Relaxed structures from a DFT study of Ge3N4 (P63/m); β-Si3N4-type structure, in tension along [10-10]

They can include metastable forms, forms that only their symmetry keeps from distorting, and reference structures, such as a clean host or a free molecule. Many lattices were held, and may come from another functional.

The crystal (Ge3N4), relaxed in r2SCAN with its tensile strain held at 1% and its other strains free:
{"group": "P2_1/m", "cell": {"a": 8.019, "b": 3.084, "c": 8.108, "beta": 119.64}, "sites": [["Ge", "2e", 0.1707, 0.75, 0.7667], ["Ge", "2e", 0.2374, 0.75, 0.4104], ["Ge", "2e", 0.4046, 0.25, 0.1713], ["N", "2e", 0.0267, 0.25, 0.6969], ["N", "2e", 0.3055, 0.25, 0.3344], ["N", "2e", 0.3279, 0.75, 0.028], ["N", "2e", 0.3343, 0.75, 0.6689]]}

The crystal (Ge3N4), relaxed in r2SCAN with its tensile strain held at 2.5% and its other strains free:
{"group": "P2_1/m", "cell": {"a": 7.967, "b": 3.079, "c": 8.187, "beta": 119.11}, "sites": [["Ge", "2e", 0.1709, 0.75, 0.7689], ["Ge", "2e", 0.2395, 0.75, 0.4147], ["Ge", "2e", 0.4027, 0.25, 0.1715], ["N", "2e", 0.0262, 0.25, 0.6969], ["N", "2e", 0.3078, 0.25, 0.3381], ["N", "2e", 0.3251, 0.75, 0.0282], ["N", "2e", 0.3355, 0.75, 0.6708]]}

The crystal (Ge3N4), relaxed in r2SCAN with its tensile strain held at 5% and its other strains free:
{"group": "P2_1/m", "cell": {"a": 7.867, "b": 3.072, "c": 8.306, "beta": 118.1}, "sites": [["Ge", "2e", 0.1694, 0.75, 0.7732], ["Ge", "2e", 0.2443, 0.75, 0.4226], ["Ge", "2e", 0.4001, 0.25, 0.172], ["N", "2e", 0.0239, 0.25, 0.6982], ["N", "2e", 0.3135, 0.25, 0.3454], ["N", "2e", 0.3202, 0.75, 0.0292], ["N", "2e", 0.3368, 0.75, 0.6746]]}

The crystal (Ge3N4), relaxed in r2SCAN with its tensile strain held at 7.5% and its other strains free:
{"group": "P2_1/m", "cell": {"a": 7.779, "b": 3.066, "c": 8.439, "beta": 117.27}, "sites": [["Ge", "2e", 0.1696, 0.75, 0.7768], ["Ge", "2e", 0.2471, 0.75, 0.4286], ["Ge", "2e", 0.3966, 0.25, 0.1728], ["N", "2e", 0.023, 0.25, 0.6994], ["N", "2e", 0.316, 0.75, 0.0302], ["N", "2e", 0.3169, 0.25, 0.3509], ["N", "2e", 0.3387, 0.75, 0.6774]]}

The crystal (Ge3N4), relaxed in r2SCAN with its tensile strain held at 10% and its other strains free:
{"group": "P2_1/m", "cell": {"a": 7.687, "b": 3.062, "c": 8.566, "beta": 116.35}, "sites": [["Ge", "2e", 0.1685, 0.75, 0.2802], ["Ge", "2e", 0.2503, 0.75, 0.9341], ["Ge", "2e", 0.3943, 0.25, 0.6736], ["N", "2e", 0.0213, 0.25, 0.2019], ["N", "2e", 0.3127, 0.75, 0.5317], ["N", "2e", 0.3214, 0.25, 0.8564], ["N", "2e", 0.3393, 0.75, 0.1798]]}

The crystal (Ge3N4), relaxed in r2SCAN with its tensile strain held at 12.5% and its other strains free:
{"group": "P2_1/m", "cell": {"a": 7.6, "b": 3.057, "c": 8.697, "beta": 115.5}, "sites": [["Ge", "2e", 0.1678, 0.75, 0.784], ["Ge", "2e", 0.2522, 0.75, 0.4384], ["Ge", "2e", 0.3922, 0.25, 0.1747], ["N", "2e", 0.0196, 0.25, 0.7059], ["N", "2e", 0.3106, 0.75, 0.0337], ["N", "2e", 0.3251, 0.25, 0.3612], ["N", "2e", 0.3399, 0.75, 0.6819]]}

The crystal (Ge3N4), relaxed in r2SCAN with its tensile strain held at 15% and its other strains free:
{"group": "P2_1/m", "cell": {"a": 7.517, "b": 3.057, "c": 8.83, "beta": 114.66}, "sites": [["Ge", "2e", 0.1668, 0.75, 0.7879], ["Ge", "2e", 0.2541, 0.75, 0.4417], ["Ge", "2e", 0.3913, 0.25, 0.1762], ["N", "2e", 0.0173, 0.25, 0.711], ["N", "2e", 0.3093, 0.75, 0.0364], ["N", "2e", 0.3293, 0.25, 0.3659], ["N", "2e", 0.3394, 0.75, 0.6835]]}

The crystal (Ge3N4), relaxed in r2SCAN with its tensile strain held at 17.5% and its other strains free:
{"group": "P2_1/m", "cell": {"a": 7.435, "b": 3.055, "c": 8.969, "beta": 113.92}, "sites": [["Ge", "2e", 0.1655, 0.75, 0.7908], ["Ge", "2e", 0.256, 0.75, 0.4446], ["Ge", "2e", 0.3902, 0.25, 0.1773], ["N", "2e", 0.0146, 0.25, 0.7166], ["N", "2e", 0.3083, 0.75, 0.039], ["N", "2e", 0.3337, 0.25, 0.3705], ["N", "2e", 0.3391, 0.75, 0.6852]]}

The crystal (Ge3N4), relaxed in r2SCAN with its tensile strain held at 20% and its other strains free:
{"group": "P2_1/m", "cell": {"a": 7.355, "b": 3.055, "c": 9.117, "beta": 113.31}, "sites": [["Ge", "2e", 0.1642, 0.75, 0.2928], ["Ge", "2e", 0.2583, 0.75, 0.9472], ["Ge", "2e", 0.389, 0.25, 0.6779], ["N", "2e", 0.0116, 0.25, 0.2209], ["N", "2e", 0.3079, 0.75, 0.5419], ["N", "2e", 0.3376, 0.25, 0.8741], ["N", "2e", 0.339, 0.75, 0.1865]]}

The crystal (Ge3N4), relaxed in r2SCAN with its tensile strain held at 22.5% and its other strains free:
{"group": "P2_1/m", "cell": {"a": 7.282, "b": 3.054, "c": 9.275, "beta": 112.84}, "sites": [["Ge", "2e", 0.162, 0.75, 0.7931], ["Ge", "2e", 0.262, 0.75, 0.45], ["Ge", "2e", 0.3876, 0.25, 0.1779], ["N", "2e", 0.0079, 0.25, 0.7237], ["N", "2e", 0.3072, 0.75, 0.0445], ["N", "2e", 0.3391, 0.75, 0.688], ["N", "2e", 0.3418, 0.25, 0.3773]]}

The crystal (Ge3N4), relaxed in r2SCAN with its tensile strain held at 25% and its other strains free, with forces of up to 0.12 eV/Å left:
{"group": "P2_1/m", "cell": {"a": 7.279, "b": 3.059, "c": 9.25, "beta": 109.73}, "sites": [["Ge", "2e", 0.1657, 0.25, 0.4728], ["Ge", "2e", 0.2137, 0.25, 0.8319], ["Ge", "2e", 0.3799, 0.75, 0.2418], ["N", "2e", 0.016, 0.75, 0.385], ["N", "2e", 0.2532, 0.75, 0.955], ["N", "2e", 0.2977, 0.25, 0.3116], ["N", "2e", 0.3498, 0.25, 0.689]]}

The crystal (Ge3N4), relaxed in r2SCAN with its tensile strain held at 23.75% and its other strains free, with forces of up to 0.19 eV/Å left:
{"group": "P2_1/m", "cell": {"a": 7.221, "b": 3.062, "c": 9.202, "beta": 110.39}, "sites": [["Ge", "2e", 0.1698, 0.25, 0.4699], ["Ge", "2e", 0.2154, 0.25, 0.8327], ["Ge", "2e", 0.3703, 0.75, 0.2293], ["N", "2e", 0.0175, 0.75, 0.3834], ["N", "2e", 0.2567, 0.75, 0.9596], ["N", "2e", 0.2873, 0.25, 0.3001], ["N", "2e", 0.354, 0.25, 0.6918]]}

The crystal (Ge3N4), relaxed in r2SCAN with its tensile strain held at 23.13% and its other strains free:
{"group": "P2_1/m", "cell": {"a": 7.267, "b": 3.053, "c": 9.317, "beta": 112.76}, "sites": [["Ge", "2e", 0.1607, 0.75, 0.7924], ["Ge", "2e", 0.2638, 0.75, 0.4512], ["Ge", "2e", 0.3871, 0.25, 0.1777], ["N", "2e", 0.0064, 0.25, 0.7234], ["N", "2e", 0.3066, 0.75, 0.0451], ["N", "2e", 0.3392, 0.75, 0.6886], ["N", "2e", 0.344, 0.25, 0.3791]]}

The crystal (Ge3N4), relaxed in r2SCAN with its tensile strain held at 23.13% and its other strains free:
{"group": "P2_1/m", "cell": {"a": 7.179, "b": 3.063, "c": 9.107, "beta": 109.67}, "sites": [["Ge", "2e", 0.1362, 0.25, 0.7805], ["Ge", "2e", 0.2829, 0.75, 0.1666], ["Ge", "2e", 0.3315, 0.75, 0.5313], ["N", "2e", 0.1419, 0.75, 0.3065], ["N", "2e", 0.2209, 0.75, 0.7083], ["N", "2e", 0.2407, 0.25, 0.036], ["N", "2e", 0.4871, 0.25, 0.6174]]}

The crystal (Ge3N4), relaxed in PBEsol with its tensile strain held at 1% and its other strains free:
{"group": "P2_1/m", "cell": {"a": 8.014, "b": 3.079, "c": 8.103, "beta": 119.63}, "sites": [["Ge", "2e", 0.1693, 0.75, 0.7647], ["Ge", "2e", 0.2392, 0.75, 0.4104], ["Ge", "2e", 0.4051, 0.25, 0.1696], ["N", "2e", 0.0251, 0.25, 0.6955], ["N", "2e", 0.3068, 0.25, 0.3337], ["N", "2e", 0.328, 0.75, 0.0261], ["N", "2e", 0.3342, 0.75, 0.6685]]}

The crystal (Ge3N4), relaxed in PBEsol with its tensile strain held at 2.5% and its other strains free:
{"group": "P2_1/m", "cell": {"a": 7.954, "b": 3.074, "c": 8.179, "beta": 119.08}, "sites": [["Ge", "2e", 0.0968, 0.75, 0.33], ["Ge", "2e", 0.258, 0.25, 0.0846], ["Ge", "2e", 0.331, 0.25, 0.7327], ["N", "2e", 0.1646, 0.25, 0.829], ["N", "2e", 0.1753, 0.25, 0.4734], ["N", "2e", 0.1899, 0.75, 0.1616], ["N", "2e", 0.4759, 0.75, 0.8044]]}

The crystal (Ge3N4), relaxed in PBEsol with its tensile strain held at 5% and its other strains free:
{"group": "P2_1/m", "cell": {"a": 7.856, "b": 3.068, "c": 8.304, "beta": 118.14}, "sites": [["Ge", "2e", 0.1003, 0.75, 0.3293], ["Ge", "2e", 0.2538, 0.25, 0.0768], ["Ge", "2e", 0.3316, 0.25, 0.7283], ["N", "2e", 0.1628, 0.25, 0.8252], ["N", "2e", 0.1804, 0.25, 0.4723], ["N", "2e", 0.185, 0.75, 0.1545], ["N", "2e", 0.4774, 0.75, 0.8032]]}

The crystal (Ge3N4), relaxed in PBEsol with its tensile strain held at 7.5% and its other strains free:
{"group": "P2_1/m", "cell": {"a": 7.761, "b": 3.062, "c": 8.43, "beta": 117.21}, "sites": [["Ge", "2e", 0.1031, 0.75, 0.3285], ["Ge", "2e", 0.2504, 0.25, 0.0703], ["Ge", "2e", 0.3323, 0.25, 0.7241], ["N", "2e", 0.1616, 0.25, 0.8221], ["N", "2e", 0.1804, 0.75, 0.1482], ["N", "2e", 0.1843, 0.25, 0.4708], ["N", "2e", 0.479, 0.75, 0.801]]}

The crystal (Ge3N4), relaxed in PBEsol with its tensile strain held at 10% and its other strains free:
{"group": "P2_1/m", "cell": {"a": 7.67, "b": 3.058, "c": 8.557, "beta": 116.31}, "sites": [["Ge", "2e", 0.1053, 0.75, 0.8272], ["Ge", "2e", 0.2477, 0.25, 0.5652], ["Ge", "2e", 0.333, 0.25, 0.22], ["N", "2e", 0.161, 0.25, 0.3199], ["N", "2e", 0.1761, 0.75, 0.6429], ["N", "2e", 0.1872, 0.25, 0.969], ["N", "2e", 0.4805, 0.75, 0.2976]]}

The crystal (Ge3N4), relaxed in PBEsol with its tensile strain held at 12.5% and its other strains free:
{"group": "P2_1/m", "cell": {"a": 7.583, "b": 3.055, "c": 8.694, "beta": 115.52}, "sites": [["Ge", "2e", 0.1072, 0.75, 0.8261], ["Ge", "2e", 0.2448, 0.25, 0.5605], ["Ge", "2e", 0.334, 0.25, 0.2164], ["N", "2e", 0.1608, 0.25, 0.3179], ["N", "2e", 0.1713, 0.75, 0.6374], ["N", "2e", 0.1898, 0.25, 0.9671], ["N", "2e", 0.4828, 0.75, 0.2941]]}

The crystal (Ge3N4), relaxed in PBEsol with its tensile strain held at 15% and its other strains free:
{"group": "P2_1/m", "cell": {"a": 7.487, "b": 3.053, "c": 8.832, "beta": 114.76}, "sites": [["Ge", "2e", 0.1091, 0.75, 0.8255], ["Ge", "2e", 0.2415, 0.25, 0.5562], ["Ge", "2e", 0.3356, 0.25, 0.2133], ["N", "2e", 0.1606, 0.25, 0.3158], ["N", "2e", 0.1665, 0.75, 0.6327], ["N", "2e", 0.192, 0.25, 0.9651], ["N", "2e", 0.4858, 0.75, 0.2898]]}

The crystal (Ge3N4), relaxed in PBEsol with its tensile strain held at 20% and its other strains free, with forces of up to 0.11 eV/Å left:
{"group": "P2_1/m", "cell": {"a": 7.202, "b": 3.061, "c": 8.936, "beta": 110.73}, "sites": [["Ge", "2e", 0.1377, 0.25, 0.2836], ["Ge", "2e", 0.282, 0.75, 0.666], ["Ge", "2e", 0.3303, 0.75, 0.0342], ["N", "2e", 0.1421, 0.75, 0.8068], ["N", "2e", 0.2196, 0.75, 0.2089], ["N", "2e", 0.2374, 0.25, 0.5314], ["N", "2e", 0.4871, 0.25, 0.1205]]}

The crystal (Ge3N4), relaxed in PBEsol with its tensile strain held at 18.75% and its other strains free:
{"group": "P2_1/m", "cell": {"a": 7.325, "b": 3.051, "c": 9.043, "beta": 113.68}, "sites": [["Ge", "2e", 0.1301, 0.25, 0.2898], ["Ge", "2e", 0.2864, 0.75, 0.6742], ["Ge", "2e", 0.3161, 0.75, 0.0486], ["N", "2e", 0.151, 0.75, 0.8123], ["N", "2e", 0.2095, 0.75, 0.2159], ["N", "2e", 0.2331, 0.25, 0.5373], ["N", "2e", 0.4697, 0.25, 0.1255]]}

The crystal (Ge3N4), relaxed in PBEsol with its tensile strain held at 18.75% and its other strains free:
{"group": "P2_1/m", "cell": {"a": 7.23, "b": 3.062, "c": 8.877, "beta": 111.27}, "sites": [["Ge", "2e", 0.1707, 0.25, 0.465], ["Ge", "2e", 0.2182, 0.25, 0.8335], ["Ge", "2e", 0.363, 0.75, 0.2165], ["N", "2e", 0.0129, 0.75, 0.3789], ["N", "2e", 0.2628, 0.75, 0.9687], ["N", "2e", 0.2818, 0.25, 0.2915], ["N", "2e", 0.3579, 0.25, 0.6926]]}

The crystal (Ge3N4), relaxed in PBEsol with its tensile strain held at 17.5% and its other strains free:
{"group": "P2_1/m", "cell": {"a": 7.38, "b": 3.054, "c": 8.982, "beta": 114.18}, "sites": [["Ge", "2e", 0.1111, 0.75, 0.3251], ["Ge", "2e", 0.236, 0.25, 0.0512], ["Ge", "2e", 0.3387, 0.25, 0.7107], ["N", "2e", 0.1591, 0.75, 0.1271], ["N", "2e", 0.1612, 0.25, 0.8134], ["N", "2e", 0.1946, 0.25, 0.4631], ["N", "2e", 0.4908, 0.75, 0.7853]]}

The crystal (Ge3N4), relaxed in RPBE with its tensile strain held at 1% and its other strains free:
{"group": "P2_1/m", "cell": {"a": 8.137, "b": 3.128, "c": 8.227, "beta": 119.64}, "sites": [["Ge", "2e", 0.1716, 0.75, 0.7674], ["Ge", "2e", 0.2362, 0.75, 0.4096], ["Ge", "2e", 0.4047, 0.25, 0.172], ["N", "2e", 0.0278, 0.25, 0.6981], ["N", "2e", 0.3042, 0.25, 0.3337], ["N", "2e", 0.3281, 0.75, 0.0288], ["N", "2e", 0.3342, 0.75, 0.6684]]}

The crystal (Ge3N4), relaxed in RPBE with its tensile strain held at 2.5% and its other strains free:
{"group": "P2_1/m", "cell": {"a": 8.082, "b": 3.123, "c": 8.305, "beta": 119.1}, "sites": [["Ge", "2e", 0.0972, 0.75, 0.3278], ["Ge", "2e", 0.2611, 0.25, 0.0856], ["Ge", "2e", 0.3287, 0.25, 0.7302], ["N", "2e", 0.1647, 0.25, 0.8293], ["N", "2e", 0.175, 0.25, 0.4708], ["N", "2e", 0.1927, 0.75, 0.1618], ["N", "2e", 0.4732, 0.75, 0.8017]]}

The crystal (Ge3N4), relaxed in RPBE with its tensile strain held at 5% and its other strains free:
{"group": "P2_1/m", "cell": {"a": 7.991, "b": 3.117, "c": 8.434, "beta": 118.19}, "sites": [["Ge", "2e", 0.1707, 0.75, 0.7734], ["Ge", "2e", 0.2427, 0.75, 0.4214], ["Ge", "2e", 0.3998, 0.25, 0.1725], ["N", "2e", 0.0254, 0.25, 0.6993], ["N", "2e", 0.3119, 0.25, 0.3446], ["N", "2e", 0.3203, 0.75, 0.03], ["N", "2e", 0.337, 0.75, 0.674]]}

The crystal (Ge3N4), relaxed in RPBE with its tensile strain held at 7.5% and its other strains free:
{"group": "P2_1/m", "cell": {"a": 7.904, "b": 3.111, "c": 8.566, "beta": 117.31}, "sites": [["Ge", "2e", 0.103, 0.75, 0.8268], ["Ge", "2e", 0.2539, 0.25, 0.5725], ["Ge", "2e", 0.33, 0.25, 0.2231], ["N", "2e", 0.1616, 0.25, 0.323], ["N", "2e", 0.1835, 0.75, 0.6491], ["N", "2e", 0.1838, 0.25, 0.969], ["N", "2e", 0.4761, 0.75, 0.2989]]}

The crystal (Ge3N4), relaxed in RPBE with its tensile strain held at 10% and its other strains free:
{"group": "P2_1/m", "cell": {"a": 7.822, "b": 3.108, "c": 8.699, "beta": 116.46}, "sites": [["Ge", "2e", 0.1693, 0.75, 0.7802], ["Ge", "2e", 0.2488, 0.75, 0.4321], ["Ge", "2e", 0.3949, 0.25, 0.174], ["N", "2e", 0.0225, 0.25, 0.7039], ["N", "2e", 0.3134, 0.75, 0.0325], ["N", "2e", 0.3203, 0.25, 0.3556], ["N", "2e", 0.3392, 0.75, 0.6791]]}

The crystal (Ge3N4), relaxed in RPBE with its tensile strain held at 12.5% and its other strains free:
{"group": "P2_1/m", "cell": {"a": 7.742, "b": 3.105, "c": 8.838, "beta": 115.68}, "sites": [["Ge", "2e", 0.1066, 0.75, 0.3255], ["Ge", "2e", 0.2483, 0.25, 0.0637], ["Ge", "2e", 0.3318, 0.25, 0.717], ["N", "2e", 0.1604, 0.25, 0.8189], ["N", "2e", 0.1755, 0.75, 0.1398], ["N", "2e", 0.1887, 0.25, 0.4658], ["N", "2e", 0.4797, 0.75, 0.7927]]}

The crystal (Ge3N4), relaxed in RPBE with its tensile strain held at 15% and its other strains free:
{"group": "P2_1/m", "cell": {"a": 7.668, "b": 3.103, "c": 8.977, "beta": 114.91}, "sites": [["Ge", "2e", 0.167, 0.75, 0.7855], ["Ge", "2e", 0.2541, 0.75, 0.4395], ["Ge", "2e", 0.3923, 0.25, 0.1753], ["N", "2e", 0.018, 0.25, 0.7116], ["N", "2e", 0.31, 0.75, 0.0363], ["N", "2e", 0.329, 0.25, 0.3647], ["N", "2e", 0.3397, 0.75, 0.6826]]}

The crystal (Ge3N4), relaxed in RPBE with its tensile strain held at 17.5% and its other strains free:
{"group": "P2_1/m", "cell": {"a": 7.601, "b": 3.102, "c": 9.127, "beta": 114.3}, "sites": [["Ge", "2e", 0.1658, 0.75, 0.7881], ["Ge", "2e", 0.2566, 0.75, 0.4425], ["Ge", "2e", 0.3912, 0.25, 0.1761], ["N", "2e", 0.0152, 0.25, 0.7158], ["N", "2e", 0.3092, 0.75, 0.0393], ["N", "2e", 0.3345, 0.25, 0.3701], ["N", "2e", 0.3395, 0.75, 0.6843]]}

The crystal (Ge3N4), relaxed in RPBE with its tensile strain held at 20% and its other strains free:
{"group": "P2_1/m", "cell": {"a": 7.535, "b": 3.101, "c": 9.284, "beta": 113.77}, "sites": [["Ge", "2e", 0.164, 0.75, 0.7886], ["Ge", "2e", 0.2597, 0.75, 0.4449], ["Ge", "2e", 0.3904, 0.25, 0.1761], ["N", "2e", 0.0121, 0.25, 0.7191], ["N", "2e", 0.3087, 0.75, 0.0417], ["N", "2e", 0.3386, 0.25, 0.3733], ["N", "2e", 0.3398, 0.75, 0.6858]]}

The crystal (Ge3N4), relaxed in RPBE with its tensile strain held at 22.5% and its other strains free:
{"group": "P2_1/m", "cell": {"a": 7.478, "b": 3.099, "c": 9.428, "beta": 113.09}, "sites": [["Ge", "2e", 0.1829, 0.25, 0.9477], ["Ge", "2e", 0.2144, 0.25, 0.3248], ["Ge", "2e", 0.3746, 0.75, 0.7133], ["N", "2e", 0.0327, 0.75, 0.8765], ["N", "2e", 0.2641, 0.75, 0.4558], ["N", "2e", 0.2882, 0.25, 0.7801], ["N", "2e", 0.347, 0.25, 0.187]]}

The crystal (Ge3N4), relaxed in RPBE with its tensile strain held at 23.13% and its other strains free:
{"group": "P2_1/m", "cell": {"a": 7.511, "b": 3.106, "c": 9.292, "beta": 110.51}, "sites": [["Ge", "2e", 0.1619, 0.25, 0.4693], ["Ge", "2e", 0.2201, 0.25, 0.8346], ["Ge", "2e", 0.3876, 0.75, 0.2492], ["N", "2e", 0.0155, 0.75, 0.3822], ["N", "2e", 0.257, 0.75, 0.9567], ["N", "2e", 0.3068, 0.25, 0.3179], ["N", "2e", 0.3458, 0.25, 0.6862]]}

The crystal (Ge3N4), relaxed in RPBE with its tensile strain held at 22.5% and its other strains free:
{"group": "P2_1/m", "cell": {"a": 7.399, "b": 3.111, "c": 9.208, "beta": 109.96}, "sites": [["Ge", "2e", 0.1282, 0.25, 0.7718], ["Ge", "2e", 0.2779, 0.75, 0.1636], ["Ge", "2e", 0.3349, 0.75, 0.5322], ["N", "2e", 0.1457, 0.75, 0.3083], ["N", "2e", 0.2118, 0.75, 0.7012], ["N", "2e", 0.2376, 0.25, 0.0351], ["N", "2e", 0.4872, 0.25, 0.6184]]}

The crystal (Ge3N4), relaxed in RPBE with its tensile strain held at 21.25% and its other strains free:
{"group": "P2_1/m", "cell": {"a": 7.503, "b": 3.1, "c": 9.369, "beta": 113.6}, "sites": [["Ge", "2e", 0.11, 0.75, 0.3241], ["Ge", "2e", 0.238, 0.25, 0.0535], ["Ge", "2e", 0.3371, 0.25, 0.7119], ["N", "2e", 0.1587, 0.75, 0.1246], ["N", "2e", 0.16, 0.25, 0.8133], ["N", "2e", 0.1917, 0.25, 0.4569], ["N", "2e", 0.4898, 0.75, 0.7801]]}

The crystal (Ge3N4), relaxed in RPBE with its tensile strain held at 21.88% and its other strains free:
{"group": "P2_1/m", "cell": {"a": 7.496, "b": 3.099, "c": 9.4, "beta": 113.37}, "sites": [["Ge", "2e", 0.1835, 0.25, 0.447], ["Ge", "2e", 0.2144, 0.25, 0.8244], ["Ge", "2e", 0.3747, 0.75, 0.2127], ["N", "2e", 0.0331, 0.75, 0.3756], ["N", "2e", 0.2648, 0.75, 0.9564], ["N", "2e", 0.2892, 0.25, 0.2801], ["N", "2e", 0.3468, 0.25, 0.6867]]}
